Computed values

In the lab, bulk CdTe (cubic, F-43m) shows a band gap of 1.45 eV. DFT (r2SCAN) gives the (110) surface plane of zinc blende CdTe (d_slab = 6.8 Å) a calculated energy band gap of 1.91 eV.

PET-OMat-S (machine-learned potential) gives a neutral native sulfur interstitial in Cd4Hg2S5Te (space group P1) (supercell size: 24 atoms, reference: pure elements) a defect formation energy of 1.15 eV.

PBE+D3(BJ) gives substitutional boron on the carbon site (site 2 of 3) in Si5C3Ge2 (space group Cm) (with 16.7% boron) (remark: doubtful) a DOS within ~0.4 eV of E_F of 0.108 states/eV per atom.

DFT (PBEsol) predicts that the (010) surface plane of ordered Sn0.5Si0.5O2 (space group Cmmm) (d_slab = 9.7 Å) has a mean distance to the closest neighbouring atom of 1.853 Å, a geometric slab thickness excluding atomic radii of 8.775 Å and a separation of the closest pair of atoms of 1.735 Å.

DFT (r2SCAN) predicts that substitutional bismuth on the silicon site in willemite-II Si3N4 (1-in-12 replacement) has a unit-cell parameter a of 6.576 Å, a mean distance between the dopant and its 4 nearest neighbours of 2.165 Å and a change in average atomic volume of 6.398 %.

HSE06@PBE predicts that a 2D form of ordered In0.5Ga0.5S (space group R3m) (2 monolayers) has a calculated energy band gap of 2.20 eV.

HSEsol gives Cd2HgSeTe2 (space group P3m1) a calculated energy band gap of 0.58 eV.

DFT (r2SCAN) predicts that the (100) surface plane of Cs5Sr2Sb3 (space group I4/mmm) (d_slab = 11.7 Å) has an ionization energy of 1.99 eV.

DFT (LDA) gives InGa2As2Sb (space group P3m1) a DOS within ~0.4 eV of E_F of 0.044 states/eV per atom.

PBE+rVV10L gives In4Ga2P3As3 (space group Cm) (remark: doubtful: the gap is so narrow that the bands may be inverted) an electron band mass of 0.03 m₀.

SevenNet-0 (machine-learned potential) gives a neutral indium-site vacancy (site 1 of 3) in Sc3In3GaN7 (space group Cm) (supercell size: 42 atoms, reference: pure elements) a defect formation energy of 1.24 eV.

PET-OMat-S (machine-learned potential) gives Sc2AlN3 (space group C2/m) a Hill shear modulus of 142.5 GPa, an E_VRH of 348.5 GPa and a Γ-point frequency of the computational cell's topmost phonon branch of 672.0 cm-1.

PBE+D3(BJ) predicts that a neutral Hf interstitial in HfNCl (space group R-3m) (under +1.6% of biaxial strain in the (0001) plane (on the ordered crystal's own axes), 24-atom cell) (remark: doubtful) has a maximum local spin moment of 0.709 μB.

PBE+D3(BJ) gives ordered MoS0.5Se1.5 (space group P3m1) a unit-cell parameter a of 3.244 Å and a unit-cell parameter c of 12.56 Å.

DFT (PBE) gives AuCuSn2 (space group P-3m1) a bulk elastic modulus of 77 GPa.

DFT (PBEsol) predicts that InSc3O6 (space group R3) has a cell volume per atom of 11.8 Å^3/atom.

DFT (r2SCAN) gives the (11-20) surface of CaBe2As2 (space group P-3m1) (5.8 Å film) a mean distance to the closest neighbouring atom of 2.366 Å, a geometric slab thickness excluding atomic radii of 4.044 Å and a separation of the closest pair of atoms of 2.183 Å.

DFT (LDA) gives the (111) surface plane of SnF2 (space group Fm-3m) (d_slab = 16.7 Å) an ionization energy of 5.61 eV.

DFT (r2SCAN) gives substitutional boron on the carbon site (site 3 of 3) in Hf3Nb2C5 (space group C2/m) (1-in-15 replacement) a unit-cell parameter a of 5.609 Å, a unit cell dimension b of 3.238 Å, a unit-cell parameter c of 13.37 Å, a mean distance between the dopant and its 6 nearest neighbours of 2.312 Å and a change in average atomic volume of 0.617 %.

rSCAN predicts that the (11-20) surface of ScAlN2 (space group R3m) (11.5 Å film) (remark: doubtful: it includes the strain energy of another functional's geometry) has a γ_surf of 1.49 J m-2.

DFT (PBEsol) gives substitutional nitrogen on the oxygen site (site 3 of 6) in ordered Hf0.75Zr0.25O2 (space group Pmm2) (with 6.25% nitrogen) a calculated max. energy gap near E_F of 3.024 eV and a calculated ε(lowest unoccupied) − ε(highest occupied) of 0.134 eV.

Experiment gives AlAs (F-43m) a formation enthalpy of -27.8 kcal/mol (298 K). DFT (r2SCAN) gives rock salt AlAs a formation energy from the elements of -0.27 eV atom⁻¹.

DFT (PBE) predicts that the (101) surface plane of ThCr2Si2-type BaRu2As2 (d_slab = 7.9 Å) has a DOS within ~0.2 eV of E_F of 0.951 states/eV per atom.

DFT (PBEsol) predicts that substitutional selenium on the tellurium site in rhombohedral GeTe (1-in-16 replacement) has a unit-cell parameter a of 4.141 Å, a unit-cell parameter c of 10.42 Å, a mean distance between the dopant and its 6 nearest neighbours of 2.901 Å and a change in average atomic volume of -0.799 %.

r2SCAN+D3(BJ) gives P substituting for S in beta-GaS (space group P63/mmc) (1 in 16) a total spin moment m_s of the cell of 1 μB and a maximum local spin moment of 0.199 μB.

DFT (PBE) predicts that SrLi3 (space group Fm-3m) (remark: doubtful) has an intraband plasma frequency ω_p (isotropic average) of 4.842 eV.

DFT (r2SCAN) predicts that ordered Ta0.5Nb0.5As0.5P0.5 (space group Imm2) has a unit-cell parameter a of 3.364 Å, a unit cell dimension b of 3.414 Å, a unit-cell parameter c of 11.59 Å, a theoretical density of 9.476 g cm⁻³, a mean distance to the closest neighbouring atom of 2.557 Å and a separation of the closest pair of atoms of 2.531 Å.

DFT (LDA) gives the (110) surface of NiCuAl (space group I4mm) (8.2 Å film) (remark: doubtful: it includes the strain energy of another functional's geometry) a γ_surf of 1.99 J m-2.

DFT (r2SCAN) predicts that the (11-20) surface plane of TiTaRu4Al2 (space group R-3m) (d_slab = 10.7 Å) (remark: doubtful: it includes the strain energy of another functional's geometry) has a γ_surf of 2.68 J m-2.

DFT (PBEsol) gives a neutral O vacancy (site 1 of 4) in Nb2WVO8 (space group Cmm2) (24-atom cell, from the pure elements) (remark: not the ground state) a defect formation energy of 5.81 eV.

DFT (PBE) predicts that TaPbSeS (space group P31m) (remark: doubtful) has a DOS within ~0.4 eV of E_F of 0.314 states/eV per atom.

DFT (PBE) predicts that the (100) surface plane of Pb6S3SeTe2 (space group C2/m) (d_slab = 6.6 Å) has an electron work function of 4.17 eV.